First-principles data

Calculations on Mg₆Si₂N [Fm3̄m, no. 225] with PBEsol yield a bulk elastic modulus of 66 GPa.